Relaxed structures from a DFT study of Cr on Mg's site in MgZnSe2 (P-4m2)

They can include metastable forms and reference structures, such as a clean host or a free molecule. Learned potentials proposed many of the starting structures, and made any amorphous part.

A periodic cell (CrMg23Se48Zn24, charge +1, atomic moments summing to 2.6 μB), relaxed in r2SCAN+rVV10:
96
Lattice="0 8.1612 11.6317 8.1612 -12.2419 0 8.1612 12.2419 0" pbc="T T T"
Mg 8.172 -8.21 0.004
Mg 8.163 -4.107 0.003
Mg 4.019 0.009 0.019
Cr 16.197 0.103 0.001
Mg 4.081 4.087 0
Mg 8.159 4.122 0.006
Se 8.165 -6.162 1.518
Se 4.093 -2.038 1.518
Se 8.17 -2.045 1.504
Se 12.245 -2.035 1.51
Se 4.1 2.049 1.532
Se 12.259 2.026 1.51
Se 8.171 2.058 1.511
Se 4.085 6.126 1.518
Se 12.239 6.118 1.522
Se 8.158 6.19 1.506
Se 8.18 10.383 1.472
Se 8.246 -10.291 1.587
Zn 6.121 -6.125 2.891
Zn 10.208 -6.12 2.893
Zn 6.142 -2.029 2.892
Zn 10.196 -2.026 2.89
Zn 10.204 2.044 2.893
Zn 14.251 2.009 2.941
Zn 6.145 2.054 2.908
Zn 6.124 6.132 2.895
Zn 10.195 6.13 2.894
Zn 6.085 10.247 2.922
Zn 10.249 10.251 2.923
Zn 2.147 2.037 3.006
Se 6.116 -4.082 4.264
Se 10.214 -4.075 4.262
Se 6.125 0.006 4.277
Se 10.211 0.005 4.276
Se 14.272 -0.003 4.34
Se 2.065 4.099 4.31
Se 6.121 4.102 4.29
Se 10.195 4.087 4.271
Se 14.287 4.065 4.272
Se 6.134 8.192 4.27
Se 10.183 8.192 4.266
Se 2.062 -0.002 4.356
Mg 8.165 -4.075 5.765
Mg 8.166 0.017 5.785
Mg 0.003 4.059 5.796
Mg 4.095 4.099 5.843
Mg 8.162 4.083 5.812
Mg 12.234 4.059 5.791
Mg 4.082 8.169 5.799
Mg 8.159 8.167 5.824
Mg 12.235 8.166 5.787
Mg 4.119 -0.004 5.851
Mg 12.211 -0.018 5.852
Mg 8.162 12.236 5.86
Se 8.155 -6.119 7.285
Se 8.157 -2.039 7.299
Se 8.163 2.036 7.33
Se 12.24 2.039 7.343
Se 8.149 6.12 7.344
Se 12.216 6.111 7.302
Se 4.093 2.046 7.354
Se 4.057 6.151 7.367
Se 4.048 10.174 7.377
Se 8.15 10.19 7.37
Se 12.245 10.179 7.357
Se 8.163 14.291 7.353
Zn 14.269 6.037 8.623
Zn 6.14 -2.007 8.685
Zn 10.15 -2.008 8.712
Zn 6.135 2.037 8.726
Zn 10.196 2.044 8.712
Zn 1.991 6.094 8.703
Zn 6.116 6.121 8.74
Zn 10.191 6.11 8.725
Zn 6.107 10.196 8.749
Zn 10.196 10.196 8.743
Zn 6.118 14.271 8.724
Zn 10.207 14.273 8.724
Se 14.347 8.098 10.045
Se 6.132 -0.018 10.114
Se 10.2 0 10.108
Se 2.041 4.085 10.103
Se 6.128 4.072 10.108
Se 10.197 4.073 10.103
Se 14.271 4.082 10.094
Se 10.21 8.149 10.113
Se 6.076 8.158 10.133
Se 6.12 12.244 10.114
Se 10.2 12.241 10.113
Se 1.858 8.158 10.186
Mg 4.085 4.078 11.628
Mg 12.235 4.08 11.624
Mg 8.149 8.168 11.627
Mg 12.263 8.152 11.614
Mg 12.241 12.241 11.63
Mg 8.154 16.403 11.606

A periodic cell (CrMg11Se24Zn12, charge +2, net moment 2 μB), relaxed in HSE06:
48
Lattice="-4.0806 -8.1612 -5.8158 4.0806 -8.1612 5.8158 -8.1612 4.0806 5.8158" pbc="T T T"
Zn -6.213 -6.164 -2.882
Se -6.158 -4.113 -1.55
Se -2.071 -12.195 -1.529
Se -6.104 -8.176 -1.525
Se -2.049 -8.171 -1.5
Se -2.086 -4.138 -1.549
Mg -4.111 -12.201 0.004
Mg -4.087 -8.183 0.038
Mg -8.163 -4.096 0.033
Mg -4.123 -4.123 -0.009
Cr -0.009 -0.004 0
Se -0.015 -14.429 1.412
Se -0.002 -1.902 1.404
Se -8.136 -6.142 1.505
Se -4.069 -6.134 1.525
Se 0.035 -6.103 1.538
Se -4.104 -2.058 1.479
Se -8.148 -2.032 1.488
Se -4.099 -10.216 1.582
Se 0.014 -10.216 1.551
Zn -2.036 -10.195 2.934
Zn -6.152 -10.089 2.902
Zn -10.109 -6.076 2.916
Zn -6.096 -6.104 2.911
Zn -2.031 -6.116 2.896
Zn -10.117 -2.104 2.91
Zn -6.123 -2.063 2.899
Zn -2.135 -2.012 2.901
Se -2.014 -4.049 4.242
Se -6.101 -8.128 4.327
Se -1.969 -8.147 4.293
Se -6.126 -4.077 4.294
Se -6.118 -0.025 4.298
Se -6.293 -12.24 4.395
Se 2.2 -8.158 4.383
Mg -8.167 -8.132 5.771
Mg -4.026 -8.146 5.797
Mg -8.143 -4.081 5.829
Mg -4.063 -4.066 5.763
Mg -8.18 -0.032 5.75
Mg -4.074 -0.015 5.806
Mg 0.012 -8.137 5.875
Se -4.079 -6.094 7.314
Se -4.065 -2.055 7.332
Se -0.051 -6.076 7.355
Zn -6.084 -6.225 8.679
Zn -2.097 -6.206 8.713
Zn -6.076 -1.941 8.687

A periodic cell (CrMg11Se24Zn12, charge +1, net moment 3 μB), relaxed in HSE06:
48
Lattice="-4.0806 -8.1612 -5.8158 4.0806 -8.1612 5.8158 -8.1612 4.0806 5.8158" pbc="T T T"
Zn -6.165 -6.145 -2.868
Se -2.038 -12.238 -1.52
Se -6.123 -8.165 -1.494
Se -2.036 -8.164 -1.465
Se -6.176 -4.096 -1.512
Se -2.068 -4.086 -1.519
Mg -4.082 -12.23 0.002
Mg -4.089 -8.174 0.044
Mg -8.242 -4.087 0.006
Mg -4.119 -4.094 0.005
Mg -0.014 -4.021 -0.016
Se 0.019 -14.417 1.543
Se 0.003 -10.246 1.515
Se -8.167 -6.119 1.52
Se -4.078 -6.122 1.534
Se 0.021 -6.078 1.509
Se -8.17 -2.038 1.502
Se -4.081 -2.032 1.501
Se 0.022 -1.889 1.509
Se -4.088 -10.223 1.559
Zn -6.155 -10.162 2.887
Zn -2.028 -10.212 2.92
Zn -6.12 -6.117 2.911
Zn -2.024 -6.116 2.895
Zn -6.128 -2.044 2.891
Zn -2.08 -2.008 2.919
Zn -10.149 -6.087 2.954
Zn -10.141 -2.07 2.959
Se 2.178 -8.178 4.247
Se -6.294 -12.257 4.305
Se -6.114 -8.165 4.3
Se -1.966 -8.159 4.283
Se -6.127 -4.074 4.284
Se -2.011 -4.061 4.263
Se -6.143 0.002 4.283
Mg -8.149 -8.221 5.811
Mg -4.035 -8.178 5.772
Mg 0.074 -8.154 5.81
Cr 4.038 -8.142 5.814
Mg -8.133 -4.081 5.842
Mg -4.068 -4.072 5.764
Mg -4.107 0.015 5.805
Se -4.076 -6.125 7.274
Se -0.005 -6.114 7.336
Se -4.075 -2.039 7.297
Zn -6.093 -6.193 8.656
Zn -2.077 -6.166 8.677
Zn -6.09 -1.986 8.672

A periodic cell (CrMg11Se24Zn12, net moment 4 μB), relaxed in HSE06:
48
Lattice="-4.0806 -8.1612 -5.8158 4.0806 -8.1612 5.8158 -8.1612 4.0806 5.8158" pbc="T T T"
Zn -6.164 -6.104 -2.862
Zn -2.062 -6.131 -2.897
Se -2.031 -12.238 -1.507
Se -6.121 -8.157 -1.503
Se -2.038 -8.153 -1.486
Se -6.157 -4.063 -1.495
Se -2.062 -4.056 -1.537
Mg 0.004 -12.282 0.022
Mg -4.08 -12.236 -0.001
Mg -4.089 -8.176 0.025
Mg -8.22 -4.098 0.005
Mg -4.096 -4.081 0.001
Se -4.096 -10.218 1.547
Se -0.004 -10.208 1.522
Se -8.145 -6.135 1.526
Se -4.078 -6.123 1.524
Se -0.013 -6.076 1.485
Se -8.182 -2.052 1.519
Se -4.053 -2.031 1.507
Se 0.083 -1.983 1.534
Se -0.064 -14.33 1.56
Zn -6.152 -10.251 2.925
Zn -2.042 -10.201 2.911
Zn -6.111 -6.146 2.916
Zn -2.031 -6.115 2.897
Zn -6.115 -2.059 2.883
Zn -2 -2.007 2.893
Zn -10.144 -6.112 2.955
Se 2.075 -8.093 4.244
Se -6.175 -12.333 4.276
Se -6.122 -8.198 4.302
Se -2.01 -8.153 4.285
Se -6.114 -4.092 4.284
Se -2.014 -4.063 4.265
Se -6.121 -0.023 4.273
Mg -4.061 -8.184 5.796
Mg 0.046 -8.153 5.793
Cr 4.059 -8.156 5.817
Mg -8.144 -4.073 5.824
Mg -4.059 -4.076 5.783
Mg -4.089 -0.003 5.808
Mg -8.165 0.059 5.786
Se -4.085 -6.129 7.291
Se 0.005 -6.122 7.319
Se -4.083 -2.044 7.316
Zn -2.044 -6.173 8.667
Zn -6.106 -6.09 8.703
Zn -6.139 -1.985 8.67

A periodic cell (CrMg11Se24Zn12, charge -1, net moment 5 μB), relaxed in HSE06:
48
Lattice="-4.0806 -8.1612 -5.8158 4.0806 -8.1612 5.8158 -8.1612 4.0806 5.8158" pbc="T T T"
Zn -2.06 -10.211 -2.894
Zn -6.085 -6.108 -2.912
Zn -2.069 -6.101 -2.908
Se -2.027 -12.266 -1.521
Se -6.128 -8.158 -1.51
Se -2.032 -8.153 -1.516
Se -6.131 -4.068 -1.502
Se -2.048 -4.053 -1.521
Mg -4.062 -12.255 -0.001
Mg -4.077 -8.158 -0.01
Mg 0 -8.162 0
Mg -8.169 -8.147 -0.002
Mg -8.21 -4.076 -0.016
Mg -4.082 -4.066 0.002
Mg -0.008 -4.012 -0.001
Se 0.004 -14.304 1.539
Se -4.065 -10.2 1.506
Se -0.014 -10.225 1.483
Se -8.167 -6.111 1.527
Se -4.076 -6.117 1.52
Se -0.016 -6.099 1.483
Se -8.169 -2.04 1.523
Se -4.071 -2.034 1.533
Se 0.004 -2.04 1.561
Zn -6.113 -10.234 2.903
Zn -2.026 -10.208 2.903
Zn 2.024 -10.179 2.889
Zn -6.122 -6.124 2.905
Zn -2.025 -6.127 2.905
Zn 2.023 -6.138 2.887
Zn -6.124 -2.032 2.901
Zn -2.009 -2.049 2.916
Se 2.018 -8.16 4.232
Se -6.138 -12.24 4.275
Se -6.113 -8.17 4.283
Se -2.022 -8.167 4.294
Se -6.116 -4.079 4.294
Se -2.038 -4.1 4.312
Se -6.125 0.009 4.287
Mg -8.153 -8.23 5.821
Mg -4.071 -8.169 5.805
Mg 0.053 -8.165 5.801
Cr 4.03 -8.191 5.797
Mg -4.078 -4.086 5.825
Se -4.077 -6.135 7.325
Se 0.023 -6.131 7.331
Se -4.081 -2.032 7.32
Zn -2.024 -6.09 8.721

A periodic cell (CrMg11Se24Zn12, charge +4), relaxed in HSE06:
48
Lattice="-4.0806 -8.1612 -5.8158 4.0806 -8.1612 5.8158 -8.1612 4.0806 5.8158" pbc="T T T"
Zn -6.346 -6.164 -2.778
Se -2.096 -12.191 -1.507
Se -6.069 -8.194 -1.534
Se -2.061 -8.176 -1.496
Se -2.118 -4.151 -1.533
Se -6.167 -4.101 -1.549
Mg -4.149 -12.165 0.006
Mg -4.156 -4.157 0.008
Cr -0.014 -0.004 0.015
Mg -4.078 -8.186 0.066
Mg -8.104 -4.089 0.088
Se 0.009 -1.795 1.325
Se -0.018 -14.554 1.35
Se -0.015 -10.215 1.547
Se -8.118 -6.169 1.485
Se -4.074 -6.148 1.54
Se 0.009 -6.098 1.525
Se -4.116 -2.07 1.452
Se -8.14 -1.994 1.465
Se -4.081 -10.215 1.6
Zn -6.127 -9.91 2.812
Zn -6.085 -6.089 2.914
Zn -2.045 -6.116 2.893
Zn -6.124 -2.079 2.886
Zn -2.036 -10.181 2.96
Zn -9.97 -6.076 2.991
Zn -9.98 -2.11 2.988
Zn -2.265 -2.03 2.966
Se -2.012 -4.058 4.228
Se -1.936 -8.132 4.283
Se -6.139 -4.071 4.282
Se -6.106 -0.048 4.319
Se -6.101 -8.104 4.368
Se -6.422 -12.236 4.52
Se 2.332 -8.172 4.487
Mg -4.067 -4.063 5.721
Mg -8.195 -0.067 5.715
Mg -8.183 -8.102 5.756
Mg -3.988 -8.111 5.774
Mg -8.133 -4.081 5.828
Mg -4.045 -0.045 5.8
Mg -0.026 -8.133 5.911
Se -4.073 -6.06 7.315
Se -0.05 -6.05 7.337
Se -4.05 -2.088 7.343
Zn -6.101 -6.397 8.548
Zn -2.087 -6.372 8.615
Zn -6.092 -1.766 8.552

A periodic cell (CrMg11Se24Zn12, charge +4), relaxed in HSE06:
48
Lattice="-4.0806 -8.1612 -5.8158 4.0806 -8.1612 5.8158 -8.1612 4.0806 5.8158" pbc="T T T"
Zn -6.184 -6.166 -2.913
Se -2.103 -4.158 -1.557
Se -6.168 -4.123 -1.561
Se -2.062 -12.183 -1.522
Se -6.116 -8.174 -1.531
Se -2.035 -8.174 -1.494
Mg -0.038 -4.11 -0.053
Mg -4.103 -12.194 -0.023
Mg -4.084 -8.19 0
Mg 0.022 -8.162 0.044
Mg -8.187 -4.089 -0.008
Mg -4.132 -4.135 -0.029
Cr -0.015 -0.017 0.003
Se -0.007 -14.44 1.417
Se -0.006 -1.909 1.411
Se -8.151 -6.108 1.515
Se -4.095 -2.075 1.493
Se -8.145 -2.045 1.505
Se -4.096 -10.212 1.629
Se 0.021 -10.228 1.567
Se -4.072 -6.156 1.571
Se 0.037 -6.099 1.552
Zn -2.007 -10.19 2.925
Zn -6.178 -10.092 2.911
Zn -10.136 -6.082 2.91
Zn -6.13 -6.109 2.9
Zn -2.009 -6.119 2.892
Zn -10.126 -2.113 2.899
Zn -6.107 -2.041 2.883
Zn -2.112 -2.011 2.887
Se -2.021 -4.045 4.245
Se -1.94 -8.15 4.298
Se -6.1 -8.123 4.33
Se -6.132 -4.076 4.295
Se -6.137 -0.025 4.29
Se -6.307 -12.236 4.378
Se 2.2 -8.162 4.38
Mg -8.165 -8.141 5.784
Mg -4.006 -8.145 5.767
Mg -4.059 -4.049 5.772
Mg -4.087 0.006 5.8
Mg 0.042 -8.139 5.873
Se -4.084 -6.118 7.321
Se -4.074 -2.03 7.341
Se -0.045 -6.062 7.368
Zn -6.079 -6.217 8.693
Zn -2.088 -6.195 8.701
Zn -6.084 -1.933 8.697

A periodic cell (CrMg11Se24Zn12, charge +4, net moment 4 μB), relaxed in HSE06:
48
Lattice="-4.0806 -8.1612 -5.8158 4.0806 -8.1612 5.8158 -8.1612 4.0806 5.8158" pbc="T T T"
Zn -6.19 -6.172 -2.911
Se -2.097 -4.153 -1.559
Se -6.174 -4.125 -1.561
Se -2.064 -12.184 -1.524
Se -6.107 -8.18 -1.529
Se -2.029 -8.174 -1.498
Mg -4.101 -12.199 -0.016
Mg -4.076 -8.197 0.007
Mg 0.021 -8.166 0.037
Mg -8.188 -4.095 0.002
Mg -4.133 -4.127 -0.037
Cr -0.015 -0.007 0.003
Se -0.011 -14.424 1.417
Se -0.001 -1.916 1.406
Se -8.149 -6.12 1.513
Se 0.044 -6.107 1.55
Se -4.094 -2.073 1.491
Se -8.146 -2.044 1.503
Se -4.102 -10.213 1.627
Se 0.018 -10.223 1.571
Se -4.066 -6.147 1.562
Zn -2.016 -10.192 2.924
Zn -6.182 -10.098 2.923
Zn -10.131 -6.085 2.912
Zn -6.13 -6.113 2.898
Zn -2.009 -6.122 2.883
Zn -10.125 -2.111 2.905
Zn -6.11 -2.045 2.881
Zn -2.108 -2.013 2.876
Se -2.017 -4.047 4.239
Se -6.094 -8.118 4.332
Se -1.944 -8.148 4.298
Se -6.132 -4.077 4.289
Se -6.135 -0.028 4.288
Se -6.295 -12.235 4.379
Se 2.191 -8.156 4.382
Mg -8.165 -8.129 5.774
Mg -4.01 -8.14 5.778
Mg -4.059 -4.043 5.767
Mg -8.194 -0.043 5.756
Mg -4.083 -0.006 5.794
Mg 0.036 -8.133 5.876
Se -4.086 -6.105 7.325
Se -4.074 -2.031 7.343
Se -0.054 -6.063 7.376
Zn -6.081 -6.214 8.697
Zn -2.097 -6.185 8.719
Zn -6.083 -1.939 8.704

A periodic cell (CrMg11Se24Zn12, charge +2, net moment 2 μB), relaxed in DD-RSH-CAM with forces of up to 0.11 eV/Å left:
48
Lattice="-4.0806 -8.1612 -5.8158 4.0806 -8.1612 5.8158 -8.1612 4.0806 5.8158" pbc="T T T"
Zn -6.217 -6.161 -2.875
Se -2.075 -12.2 -1.513
Se -6.105 -8.175 -1.506
Se -2.047 -8.17 -1.479
Se -6.155 -4.109 -1.534
Se -2.089 -4.134 -1.534
Mg -4.112 -12.202 0.006
Mg -4.086 -8.182 0.039
Mg -8.15 -4.095 0.037
Mg -4.124 -4.124 -0.008
Cr -0.008 -0.007 0.004
Se -0.014 -14.387 1.417
Se -0.003 -1.952 1.417
Se 0.01 -10.212 1.537
Se -8.135 -6.143 1.491
Se -4.07 -6.134 1.51
Se 0.029 -6.104 1.523
Se -4.105 -2.059 1.463
Se -8.148 -2.03 1.473
Se -4.095 -10.215 1.563
Zn -2.037 -10.194 2.934
Zn -6.149 -10.084 2.894
Zn -10.099 -6.076 2.926
Zn -6.096 -6.103 2.911
Zn -2.035 -6.116 2.897
Zn -10.112 -2.102 2.917
Zn -6.123 -2.064 2.899
Zn -2.147 -2.014 2.913
Se -6.1 -8.128 4.341
Se -1.972 -8.146 4.305
Se -6.126 -4.077 4.309
Se -2.014 -4.053 4.26
Se -6.115 -0.024 4.309
Se -6.256 -12.238 4.389
Se 2.165 -8.156 4.38
Mg -8.18 -0.05 5.737
Mg -8.166 -8.115 5.763
Mg -4.025 -8.146 5.796
Mg -8.141 -4.081 5.829
Mg -4.063 -4.067 5.763
Mg -4.074 -0.016 5.805
Mg -0.001 -8.138 5.878
Se -4.079 -6.096 7.295
Se -0.046 -6.077 7.338
Se -4.065 -2.055 7.313
Zn -6.085 -6.225 8.673
Zn -2.094 -6.207 8.705
Zn -6.078 -1.939 8.68

A periodic cell (CrMg11Se24Zn12, charge +1, net moment 3 μB), relaxed in DD-RSH-CAM:
48
Lattice="-4.0806 -8.1612 -5.8158 4.0806 -8.1612 5.8158 -8.1612 4.0806 5.8158" pbc="T T T"
Zn -6.16 -6.146 -2.872
Se -2.037 -12.241 -1.501
Se -6.122 -8.166 -1.481
Se -6.166 -4.097 -1.503
Se -2.067 -4.081 -1.495
Se -2.035 -8.165 -1.447
Mg -4.083 -12.23 0.002
Mg -4.09 -8.174 0.045
Mg -8.217 -4.087 0.011
Mg -4.12 -4.093 0.009
Mg -0.012 -4.039 -0.018
Se 0.05 -14.381 1.546
Se -4.092 -10.223 1.546
Se -0.006 -10.242 1.494
Se -8.166 -6.121 1.505
Se -4.078 -6.121 1.52
Se 0.017 -6.084 1.495
Se -8.166 -2.036 1.485
Se -4.079 -2.032 1.488
Se 0.041 -1.907 1.477
Zn -6.155 -10.172 2.897
Zn -2.03 -10.211 2.919
Zn -6.12 -6.117 2.911
Zn -2.026 -6.116 2.896
Zn -6.127 -2.044 2.891
Zn -2.071 -2.007 2.91
Zn -10.144 -6.091 2.958
Zn -10.121 -2.063 2.976
Se 2.12 -8.195 4.226
Se -6.114 -8.167 4.312
Se -1.974 -8.158 4.295
Se -6.127 -4.073 4.298
Se -2.01 -4.057 4.275
Se -6.142 0.003 4.296
Se -6.275 -12.262 4.358
Mg -8.146 -8.207 5.809
Mg -4.037 -8.177 5.77
Mg 0.055 -8.156 5.81
Cr 3.992 -8.119 5.812
Mg -8.133 -4.081 5.842
Mg -4.068 -4.072 5.763
Mg -4.107 0.014 5.804
Se -4.072 -6.125 7.258
Se -0.004 -6.115 7.321
Se -4.073 -2.04 7.283
Zn -6.101 -6.211 8.638
Zn -2.076 -6.16 8.684
Zn -6.094 -1.982 8.667

A periodic cell (CrMg11Se24Zn12, net moment 4 μB), relaxed in DD-RSH-CAM:
48
Lattice="-4.0806 -8.1612 -5.8158 4.0806 -8.1612 5.8158 -8.1612 4.0806 5.8158" pbc="T T T"
Zn -6.166 -6.1 -2.859
Zn -2.056 -6.116 -2.892
Se -2.025 -12.24 -1.49
Se -6.124 -8.161 -1.492
Se -2.034 -8.147 -1.478
Se -6.146 -4.06 -1.475
Se -2.049 -4.051 -1.515
Mg 0.004 -12.264 0.027
Mg -4.075 -12.238 -0.001
Mg -4.084 -8.17 0.019
Mg -8.204 -4.097 0.005
Mg -4.084 -4.078 0.002
Se -4.088 -10.212 1.52
Se -0.005 -10.199 1.5
Se -8.146 -6.133 1.513
Se -4.076 -6.121 1.509
Se -0.011 -6.086 1.471
Se -8.182 -2.053 1.505
Se -4.06 -2.029 1.494
Se 0.072 -2.03 1.538
Se -0.054 -14.282 1.563
Zn -6.142 -10.241 2.912
Zn -2.039 -10.2 2.909
Zn -6.11 -6.15 2.916
Zn -2.03 -6.112 2.9
Zn -6.118 -2.064 2.885
Zn -2.01 -2.02 2.895
Zn -10.148 -6.114 2.957
Se 2.039 -8.102 4.242
Se -6.133 -12.319 4.268
Se -6.131 -8.199 4.316
Se -2.029 -8.153 4.301
Se -6.117 -4.097 4.298
Se -2.024 -4.066 4.294
Se -6.125 -0.025 4.286
Mg -4.075 -8.187 5.798
Mg 0.029 -8.159 5.786
Cr 4.068 -8.155 5.82
Mg -8.144 -4.071 5.82
Mg -4.069 -4.08 5.79
Mg -8.162 0.042 5.793
Mg -4.093 -0.002 5.808
Se -4.088 -6.134 7.28
Se 0.006 -6.13 7.301
Se -4.08 -2.044 7.299
Zn -2.043 -6.176 8.666
Zn -6.114 -6.098 8.699
Zn -6.136 -1.985 8.67

A periodic cell (CrMg11Se24Zn12, charge -1, net moment 5 μB), relaxed in DD-RSH-CAM:
48
Lattice="-4.0806 -8.1612 -5.8158 4.0806 -8.1612 5.8158 -8.1612 4.0806 5.8158" pbc="T T T"
Zn -2.059 -10.215 -2.895
Zn -6.088 -6.101 -2.908
Zn -2.065 -6.1 -2.905
Se -2.023 -12.266 -1.506
Se -6.128 -8.154 -1.495
Se -2.032 -8.155 -1.505
Se -6.129 -4.065 -1.477
Se -2.036 -4.056 -1.503
Mg -4.059 -12.258 -0.001
Mg -4.075 -8.154 -0.013
Mg -0.002 -8.163 -0.003
Mg -8.172 -8.147 -0.003
Mg -8.207 -4.074 -0.013
Mg -4.073 -4.065 0.001
Mg -0.004 -4.023 0.008
Se 0.006 -14.265 1.548
Se -4.064 -10.197 1.482
Se -0.014 -10.221 1.463
Se -8.167 -6.112 1.51
Se -4.078 -6.115 1.505
Se -0.017 -6.106 1.465
Se -8.165 -2.039 1.513
Se -4.072 -2.034 1.519
Se 0.005 -2.071 1.564
Zn -6.109 -10.234 2.898
Zn -2.028 -10.211 2.9
Zn 2.019 -10.184 2.888
Zn -6.125 -6.125 2.905
Zn -2.025 -6.126 2.905
Zn 2.018 -6.138 2.888
Zn -2.011 -2.05 2.92
Zn -6.122 -2.029 2.905
Se 1.99 -8.162 4.232
Se -6.097 -12.243 4.265
Se -6.117 -8.171 4.294
Se -2.039 -8.169 4.308
Se -6.116 -4.079 4.308
Se -2.042 -4.1 4.333
Se -6.128 0.013 4.302
Mg -8.153 -8.221 5.823
Mg -4.081 -8.173 5.806
Mg 0.041 -8.168 5.793
Cr 4.045 -8.181 5.799
Mg -4.082 -4.086 5.83
Se -4.082 -6.138 7.31
Se 0.024 -6.138 7.313
Se -4.082 -2.029 7.307
Zn -2.022 -6.092 8.713

A periodic cell (CrMg11Se24Zn12, charge +4), relaxed in DD-RSH-CAM with forces of up to 0.12 eV/Å left:
48
Lattice="-4.0806 -8.1612 -5.8158 4.0806 -8.1612 5.8158 -8.1612 4.0806 5.8158" pbc="T T T"
Zn -6.35 -6.167 -2.77
Se -2.1 -12.196 -1.493
Se -6.069 -8.194 -1.513
Se -2.055 -8.176 -1.472
Se -6.171 -4.1 -1.533
Se -2.122 -4.147 -1.523
Mg -4.152 -12.163 0.007
Mg -4.158 -4.159 0.008
Cr -0.013 -0.005 0.016
Mg -4.076 -8.187 0.068
Mg -8.095 -4.09 0.1
Se -0.014 -14.556 1.325
Se 0.004 -1.79 1.304
Se -4.115 -2.071 1.436
Se -0.017 -10.218 1.534
Se -8.123 -6.172 1.474
Se -4.076 -6.149 1.525
Se 0.008 -6.095 1.51
Se -8.141 -1.992 1.451
Se -4.08 -10.216 1.587
Zn -6.132 -9.907 2.808
Zn -6.086 -6.089 2.916
Zn -2.047 -6.114 2.891
Zn -6.123 -2.078 2.887
Zn -2.037 -10.18 2.959
Zn -9.967 -6.074 3.001
Zn -9.974 -2.114 2.997
Zn -2.272 -2.027 2.972
Se -2.014 -4.058 4.242
Se -1.931 -8.13 4.295
Se -6.141 -4.071 4.297
Se -6.102 -0.045 4.33
Se -6.097 -8.105 4.379
Se -6.429 -12.238 4.534
Se 2.337 -8.168 4.505
Mg -8.183 -8.089 5.74
Mg -4.069 -4.064 5.72
Mg -8.195 -0.079 5.699
Mg -3.985 -8.111 5.77
Mg -8.131 -4.082 5.833
Mg -4.044 -0.047 5.801
Mg -0.032 -8.132 5.92
Se -4.072 -6.063 7.296
Se -0.044 -6.049 7.323
Se -4.052 -2.089 7.324
Zn -6.097 -6.397 8.544
Zn -2.088 -6.371 8.611
Zn -6.091 -1.768 8.551

A periodic cell (CrMg11Se24Zn12, charge +4), relaxed in DD-RSH-CAM:
48
Lattice="-4.0806 -8.1612 -5.8158 4.0806 -8.1612 5.8158 -8.1612 4.0806 5.8158" pbc="T T T"
Zn -6.159 -6.147 -2.925
Se -2.107 -4.139 -1.557
Se -2.054 -12.197 -1.49
Se -6.109 -8.167 -1.524
Se -2.039 -8.173 -1.49
Se -6.167 -4.115 -1.54
Mg -4.107 -12.2 -0.015
Mg -4.081 -8.187 -0.007
Mg 0.012 -8.166 0.026
Mg -8.184 -4.09 -0.006
Mg -4.122 -4.114 -0.03
Cr -0.023 -0.069 0.033
Se -0.012 -14.412 1.404
Se -4.075 -6.155 1.535
Se -8.157 -6.12 1.49
Se 0.026 -6.113 1.537
Se -8.155 -2.052 1.504
Se -4.087 -2.061 1.475
Se 0.002 -2.054 1.479
Se -4.094 -10.218 1.617
Se 0.026 -10.213 1.552
Zn -2 -10.181 2.922
Zn -6.182 -10.097 2.913
Zn -10.117 -6.089 2.929
Zn -6.133 -6.107 2.877
Zn -2.027 -6.124 2.89
Zn -10.162 -2.096 2.893
Zn -6.102 -2.019 2.866
Zn -2.125 -2.021 2.906
Se -1.951 -8.152 4.32
Se -6.093 -8.117 4.337
Se -6.139 -4.073 4.296
Se -2.031 -4.067 4.271
Se -6.129 -0.015 4.298
Se -6.282 -12.232 4.391
Se 2.187 -8.129 4.376
Mg -8.205 -0.08 5.723
Mg -8.144 -8.127 5.79
Mg -4.011 -8.145 5.776
Mg -4.068 -4.055 5.776
Mg -4.072 0 5.79
Mg 0.044 -8.12 5.866
Se -4.087 -6.122 7.318
Se -4.073 -2.034 7.314
Se -0.04 -6.061 7.367
Zn -6.078 -6.174 8.713
Zn -2.083 -6.155 8.71
Zn -6.082 -1.909 8.673

A periodic cell (CrMg11Se24Zn12, charge +4, net moment 2 μB), relaxed in DD-RSH-CAM:
48
Lattice="-4.0806 -8.1612 -5.8158 4.0806 -8.1612 5.8158 -8.1612 4.0806 5.8158" pbc="T T T"
Zn -6.189 -6.163 -2.919
Se -2.069 -12.19 -1.512
Se -6.113 -8.172 -1.521
Se -2.028 -8.169 -1.482
Se -6.161 -4.121 -1.542
Se -2.09 -4.146 -1.544
Mg -4.104 -12.198 -0.021
Mg -4.08 -8.19 -0.022
Mg 0.013 -8.161 0.039
Mg -8.188 -4.088 -0.02
Mg -4.12 -4.128 -0.043
Cr -0.019 -0.019 0.017
Se -0.013 -14.39 1.416
Se 0.001 -1.978 1.43
Se -4.066 -6.157 1.547
Se -8.15 -6.109 1.5
Se 0.037 -6.1 1.537
Se -8.15 -2.051 1.505
Se -4.092 -2.077 1.472
Se -4.093 -10.199 1.612
Se 0.021 -10.219 1.552
Zn -2.007 -10.188 2.92
Zn -6.177 -10.111 2.924
Zn -10.122 -6.082 2.923
Zn -6.127 -6.116 2.891
Zn -2.006 -6.121 2.889
Zn -10.143 -2.104 2.907
Zn -6.103 -2.041 2.873
Zn -2.12 -2.015 2.887
Se -1.957 -8.15 4.316
Se -6.105 -8.121 4.344
Se -6.128 -4.082 4.319
Se -2.021 -4.049 4.26
Se -6.121 -0.026 4.301
Se -6.281 -12.234 4.381
Se 2.169 -8.153 4.38
Mg -8.191 -0.059 5.737
Mg -8.173 -8.12 5.773
Mg -4.02 -8.143 5.773
Mg -4.051 -4.052 5.773
Mg -4.076 -0.007 5.794
Mg 0.031 -8.134 5.872
Se -4.085 -6.117 7.325
Se -4.073 -2.035 7.337
Se -0.046 -6.062 7.354
Zn -6.091 -6.204 8.703
Zn -2.086 -6.169 8.717
Zn -6.086 -1.943 8.702
